{"compound": "Au2CoY8", "space_group": "C2/m", "method": "r²SCAN", "power reflection coefficient at 589 nm [%]": 51.29, "optical constant n at 589 nm": 2.717, "k (589 nm)": 2.915, "optical constant n at 193 nm": 1.300, "k (193 nm)": 1.612}
{"compound": "Ga3GdO6", "space_group": "C2/m", "method": "HSE", "largest local magnetic moment (spin contribution) [μ_B]": 6.840}
{"compound": "Ca2GdO3", "space_group": "C2/m", "system": "Ca-site Hf (HfCa), sublattice concentration 1/8", "method": "PET-OMat-S (machine-learned potential)", "substitution energy [eV]": 1.6}
{"compound": "SnGe2Si13", "space_group": "Cm", "system": "neutral Si-on-Ge antisite (next to 1 Ge, 2 Si and 1 Sn), 32-atom cell, from the pure elements", "method": "r²SCAN", "remark": "doubtful: it includes the strain energy of another functional's geometry", "formation energy E_f [eV]": 0.0}
{"compound": "Mg4Au3Ga", "space_group": "P4/mmm", "system": "(110) surface, 11.6 Å film", "method": "DFT-LDA", "remark": "doubtful: it includes the strain energy of another functional's geometry", "surface energy σ [J m-2]": 1.1}
{"compound": "MoPt3Ru3Ta", "space_group": "P-6m2", "method": "HSE", "DOS within ~0.4 eV of E_F [states/eV per atom]": 0.462}
{"compound": "LuO4Y", "system": "(010) surface slab, thickness: approx. 7 Å, indexing: ordered cell", "method": "DFT-LDA", "ionization energy [eV]": 4.6}
{"compound": "hexagonal La2O3", "space_group": "P-3m1", "experiment": "band gap = 5.5 eV", "method": "B1WC", "theoretical largest eigenvalue gap in the neighborhood of the Fermi level [eV]": 5.152, "theoretical highest occupied to lowest unoccupied eigenvalue gap [eV]": 5.152}
{"compound": "MnScSi", "system": "(100) surface slab, film thickness ~8 Å, plane indexed on the ordered lattice, V replacing the outermost Mn atoms", "method": "r²SCAN", "DOS within ~0.2 eV of E_F [states/eV per atom]": 0.659, "spin polarisation of the electronic states near the Fermi level [%]": 5.77, "largest local magnetic moment (spin contribution) [μ_B]": 2.898}
{"compound": "ordered W0.5Mo0.5Se0.5Te1.5", "system": "neutral vacancy on the Te sublattice (VTe) (site 1 of 3) in a sheet, periodic cell with 36 atoms", "method": "rMS-RPBEl", "remark": "doubtful", "electron affinity [eV]": 4.0}
{"compound": "PtNiF2", "space_group": "R-3m", "method": "DFT-LDA", "DOS within ~0.4 eV of E_F [states/eV per atom]": 0.999, "spin polarisation of the electronic states near the Fermi level [%]": -19.01, "largest local magnetic moment (spin contribution) [μ_B]": 1.577}
{"compound": "Nb8Pt", "system": "(110) surface slab, about 14 Å thick, with molybdenum in place of the outermost niobium", "method": "r²SCAN", "work function [eV]": 4.7}
{"compound": "Ag3Cu", "system": "(110) surface slab, film thickness ~8 Å, {100}-oriented with respect to the parent cubic axes, Zn in place of the outermost Ag", "method": "HSE", "remark": "doubtful", "DOS within ~0.2 eV of E_F [states/eV per atom]": 0.221}
{"compound": "ReSTe", "space_group": "I-4m2", "method": "HSE", "theoretical largest eigenvalue gap in the neighborhood of the Fermi level [eV]": 0.574, "theoretical highest occupied to lowest unoccupied eigenvalue gap [eV]": 0.574}
{"compound": "ordered In0.25Al0.75Sb (010)", "space_group": "Cm", "system": "8.9 Å thick film", "method": "r²SCAN", "theoretical band-gap energy [eV]": 1.1}
{"compound": "ordered In0.25Al0.75N", "space_group": "Pm", "system": "neutral vacancy on the N sublattice (VN) (site 6 of 8), periodic cell with 32 atoms", "method": "DD-PBE0", "remark": "doubtful", "theoretical largest eigenvalue gap in the neighborhood of the Fermi level [eV]": 2.751, "total spin moment per cell [μ_B]": 0.500, "largest local magnetic moment (spin contribution) [μ_B]": 0.036}
{"compound": "MgO4Sn3", "space_group": "C2/m", "system": "nanosheet, 2-layer stack", "method": "r2SCAN+D3(BJ)", "cleaving energy [J m-2]": 0.4}
{"compound": "FePd3", "space_group": "R-3m", "system": "(11-20) surface, 4.1 Å film", "method": "r²SCAN", "mean nearest-neighbour (NN) spacing [Å]": 2.540, "distance between the top and bottom atomic planes of the slab [Å]": 2.682, "minimum atomic pair distance r_min [Å]": 2.359}
{"compound": "CoGeMn", "space_group": "P63/mmc", "method": "PBEsol+DMFT", "maximum long-time d-shell magnetic moment in the paramagnetic phase [μ_B]": 2.747, "highest instantaneous on-site magnetic moment of the d electrons [μ_B]": 3.092}
{"compound": "B4Co7RhZn4", "space_group": "P1", "method": "r²SCAN", "average nearest-neighbor distance around Co (CN = 3) [Å]": 2.006}
{"compound": "LaO6SrTi2", "space_group": "Pmn21", "system": "neutral Sr on the La site (SrLa), periodic cell with 40 atoms", "method": "HSE", "DOS within ~0.4 eV of E_F [states/eV per atom]": 0.211}
{"compound": "YZr11", "space_group": "P6/mmm", "system": "neutral vacancy on the Zr sublattice (VZr) (next to 11 Zr), periodic cell with 36 atoms", "method": "GGA-PBEsol", "DOS within ~0.4 eV of E_F [states/eV per atom]": 1.275}
{"compound": "As2Ga5In2Sb5", "space_group": "Imm2", "system": "neutral As on the Sb site (AsSb) (next to 4 Ga), periodic cell with 28 atoms", "method": "HSE", "theoretical highest occupied to lowest unoccupied eigenvalue gap [eV]": 0.054}
{"compound": "Ba2NiRh", "space_group": "R3m", "method": "r²SCAN", "DOS within ~0.4 eV of E_F [states/eV per atom]": 0.795, "spin polarisation of the electronic states near the Fermi level [%]": -1.26, "largest local magnetic moment (spin contribution) [μ_B]": 0.073}
{"compound": "Ag2Mg6Rh", "space_group": "P-3m1", "method": "GGA-PBEsol", "remark": "without LO-TO splitting", "highest optical phonon frequency at Γ [cm⁻¹]": 296}
{"compound": "Hf3Nb3Sn2", "space_group": "R-3", "method": "MACE-MPA-0 (machine-learned potential)", "enthalpy of formation [eV atom⁻¹]": -0.2}
{"compound": "O3SnTa (100)", "space_group": "C2", "system": "7.7 Å thick film", "method": "r²SCAN", "electron affinity [eV]": 5.1}
{"compound": "AgAuZr2", "space_group": "P4mm", "method": "GGA-PBEsol", "remark": "without LO-TO splitting", "highest optical phonon frequency at Γ [cm⁻¹]": 215}
{"compound": "AgInTiZn (110)", "space_group": "P4mm", "system": "4.2 Å thick film", "method": "r²SCAN", "work function [eV]": 4.2}
{"compound": "BaMg2O8P2 (10-11)", "space_group": "P-3", "system": "8.0 Å thick film", "method": "HSE", "theoretical band-gap energy [eV]": 5.9}
{"compound": "Co4FeNi8", "space_group": "C2/m", "method": "EAM (force field)", "bulk modulus K [GPa]": 174}
{"compound": "Co3Ti (100)", "space_group": "I4/mmm", "system": "5.3 Å thick film", "method": "GGA-PBEsol", "work function [eV]": 4.5}